Task: estimate the a hydrogen-like model (on r2SCAN's band mass) result for Al on Mg's site in MgZnO2 (P3m1) (remark: a hydrogen-like estimate).
Answer: deepest defect level from the nearest band edge (HSE06) 0.08 eV and aluminum donor binding energy below the conduction band edge with the HSE06 hybrid functional 0.08 eV

Task: estimate the the study of a defect in HSE06 (with r2SCAN+rVV10's lattice and size correction) result for Mo on Bi's site in Bi2O2(TeO3) (Aem2).
Answer: deepest defect level from the nearest band edge (HSE06) 1.31 eV

Task: estimate the the study of a defect in HSE06 (with r2SCAN+rVV10's lattice and size correction) result for a V_O center in WSn2O5 (#14).
Answer: deepest defect level from the nearest band edge (HSE06) 1.06 eV

Task: estimate the a hydrogen-like model (on r2SCAN+rVV10's band mass) result for a Br_Se center in SnBi2Se4 (#166) (remark: a hydrogen-like estimate).
Answer: deepest defect level from the nearest band edge (HSE06) 0.00 eV and bromine donor binding energy below the conduction band edge with the HSE06 hybrid functional 0.00 eV

Task: estimate the the study of a defect in HSE06 (with r2SCAN's lattice and size correction) result for a Sr_K center in RhBaKH6 (#216).
Answer: deepest defect level from the nearest band edge (HSE06) 0.25 eV and dopant donor ionisation energy from the conduction-band edge calculated with HSE06 0.25 eV

Task: estimate the a hydrogen-like model (on r2SCAN's band mass) result for Si on Al's site in ZnAl2GeN4 (I-42m) (remark: a hydrogen-like estimate).
Answer: deepest defect level from the nearest band edge (HSE06) 0.05 eV and dopant donor ionisation energy from the conduction-band edge calculated with HSE06 0.05 eV

Q: What does a hydrogen-like model (on r2SCAN+rVV10's band mass) give for Hf on Sb's site in ScSb3Te6 (R-3m) (remark: a hydrogen-like estimate)?
A: The deepest defect level from the nearest band edge (HSE06) is 0.00 eV and the hafnium donor binding energy below the conduction band edge with the HSE06 hybrid functional is 0.00 eV.

Task: estimate the a hydrogen-like model (on r2SCAN's band mass) result for a Hf_Ga center in beta-Ga2O3 (remark: a hydrogen-like estimate).
Answer: deepest defect level from the nearest band edge (HSE06) 0.03 eV and hafnium donor binding energy below the conduction band edge with the HSE06 hybrid functional 0.03 eV

Task: estimate the the study of a defect in HSE06 (with r2SCAN's lattice and size correction) result for interstitial Al in CeNBr (P4/nmm).
Answer: deepest defect level from the nearest band edge (HSE06) 0.95 eV

Q: What does the study of a defect in HSE06 (with r2SCAN's lattice and size correction) give for a Sb_Ca center in Ga2CaO4 (#33)?
A: The deepest defect level from the nearest band edge (HSE06) is 1.63 eV.

Task: estimate the the study of a defect in HSE06 (with r2SCAN+rVV10's lattice and size correction) result for a Ni_i center in Hg2MgS3 (#44).
Answer: deepest defect level from the nearest band edge (HSE06) 0.72 eV

Q: What does the study of a defect in HSE06 (with r2SCAN's lattice and size correction) give for a Bi_Be center in Be2Ge2As3P (#5)?
A: The deepest defect level from the nearest band edge (HSE06) is 0.34 eV.

Q: What does the study of a defect in HSE06 (with r2SCAN's lattice and size correction) give for a Ta_Ga center in Ga5Lu3O12 (#230)?
A: The deepest defect level from the nearest band edge (HSE06) is 0.68 eV.

Task: estimate the a hydrogen-like model (on r2SCAN+rVV10's band mass) result for an O_N center in TiMg4N4 (#2) (remark: a hydrogen-like estimate).
Answer: deepest defect level from the nearest band edge (HSE06) 0.04 eV and dopant donor ionisation energy from the conduction-band edge calculated with HSE06 0.04 eV